First-principles data

## elemental rhodium (Fm3̄m), Cl interstitial at the 60° 1/2⟨110⟩ dislocation, b = 1/2⟨110⟩, ξ ∥ ⟨110⟩, (111) glide plane, defect repeated periodically every 8.0 Å along the line
GGA-PBEsol results
remark: the same calculation in r2SCAN missed its lab check in other metals
segregation energy to the dislocation, sign chosen so that positive means attraction: 2.75 eV

## iridium (Fm3̄m), Ir-site Rh impurity at the 60° dislocation (b = 1/2⟨110⟩), b = 1/2⟨110⟩, ξ ∥ ⟨110⟩, (111) glide plane, defect repeated periodically every 8.1 Å along the line
GGA-PBEsol results
remark: the same calculation in r2SCAN missed its lab check in other metals
segregation energy to the dislocation, sign chosen so that positive means attraction: 0.10 eV

## carborundum (P6₃mc), interstitial H at the C core of the Frank partial of vacancy type, 4H polytype, b = 1/4[0001], u = ⟨11-20⟩, stacking-fault plane (0001), lowest-energy core model found, linear defect density 1 per 12.3 Å
HSE06 on r²SCAN geometries results
remark: the same calculation in r2SCAN missed its lab check in Si
binding energy to the dislocation (positive = attractive) at a Fermi level 0.74 eV above the VBM: 2.15 eV
binding energy to the dislocation (positive = attractive) at a Fermi level 2.27 eV above the VBM: 1.90 eV

## gallium monoarsenide (F4̄3m), As-site S at the As core of the 90° Lomer dislocation, Burgers vector 1/2⟨110⟩, line along ⟨110⟩, glide plane (001), core structure: 5/7 ring, one defect per 16.0 Å of line
HSE06 on r²SCAN geometries results
remark: the same calculation in r2SCAN missed its lab check in Si; includes the potential of a charged line, which depends on the cell; the crystal between the cell's cores is strongly sheared
binding energy to the dislocation (positive = attractive) at a Fermi level 0.28 eV above the VBM: 0.39 eV
binding energy to the dislocation (positive = attractive) at a Fermi level 0.69 eV above the VBM: 0.39 eV